First-principles data

InGaZnO4 (IGZO) (P2/m), vacant O site, Ga and Zn ordered in rows, charge +1, spin 1/2, on the O site with 3 In and 1 Zn at a mean 2.12 Å, about Cs symmetry, nucleus: In with 5 O at 2.12 to 2.22 Å, 3.42 Å from the atom with the most spin, mean of 2 alike | PBEsol on HSE06 geometries (remark: this charge is never the stable one) | quadrupolar coupling constant C_Q of ¹¹⁵In: 218 MHz | spin-up minus spin-down electron count in the atom's Voronoi cell: 0.100 electrons
c-indium oxide, Hf-Mg pair (Hf_In–Mg_In), charge +1, spin 1/2, on the In site with 6 O at a mean 2.18 Å and the In site with 6 O at a mean 2.19 Å, about C1 symmetry, nucleus: In with 6 O at 2.12 to 2.32 Å, 4.82 Å from the atom with the most spin | r2SCAN on HSE06 geometries | quadrupolar coupling constant C_Q of ¹¹⁵In: -89.3 MHz | spin-up minus spin-down electron count in the atom's Voronoi cell: 0.000 electrons
monoclinic HfO2 (P21/c), C on O's site next to In on Hf's site, charge 0, spin 1/2, on the O site with 3 Hf at a mean 2.08 Å, about C1 symmetry, nucleus: In with 5 O at 2.05 to 2.42 Å and 1 C at 2.10 Å, part of the defect, 2.1 Å from the atom with the most spin | r2SCAN on HSE06 geometries | quadrupolar coupling constant C_Q of ¹¹⁵In: -472 MHz | spin-up minus spin-down electron count in the atom's Voronoi cell: -0.003 electrons